Computed values

r²SCAN gives an In atom (with a share of the trapped electrons; neighbours O at 2.22, 2.23 and 2.45 Å; nearest metal Ga at 2.95 Å; 2.9 Å from the defect) at interstitial H (charge -1; as a hydroxyl; nearest metals Ga at 2.3 Å, In at 2.5 Å, Ga at 2.6 Å, In at 2.8 Å and Ga at 2.9 Å) in amorphous oxide with a metal composition of In:Ga:Zn = 1:2:1 (remark: a learned potential made the glass; it may ionize in a larger cell; metals trap two of the electrons, and in HSE06 such forms are almost never as stable as charge +1; includes a lasting rearrangement of the glass) an excess s-electron population in the atomic sphere over that of the same atom in the absence of the defect of 0.36.